First-principles data

| Formula | Symmetry | System | Theory | Remark | Result |
|---|---|---|---|---|---|
| NiAl | Pm-3m | S trapped at a vacancy of Ni, S next to 8 Al and 6 Ni, including the vacancy's formation, S taken from H2S with release of H2, removed Ni referred to the pure element | DFT-r2SCAN | not checked against measurements | solution energy (without zero-point energy) 2.88 eV; solution energy (with zero-point energy) 2.77 eV |
| [Ni(C6H5O3)(H2O)4]+ in aqueous media | - | octahedral, triplet, ligand bound by 1 carbonyl O and 1 phenolic O; ligand, in any protonation state: maltolate | B3LYP-D4/C-PCM with no outer waters | - | highest harmonic wavenumber 3827 cm-1 |